Simulation summary

nitronium nitrate (dinitrogen pentoxide) (P6_3/mmc, #194)
functional: r2SCAN+rVV10
Pugh's ductility index (B/G): 2.37
longitudinal elastic wave velocity (v_l): 4.28 km s⁻¹
sound velocity v_T (shear mode): 2.23 km s⁻¹
Debye velocity: 2.49 km s⁻¹
Debye temp.: 331 K
minimum lattice contribution to the thermal conductivity: 0.97 W m⁻¹ K⁻¹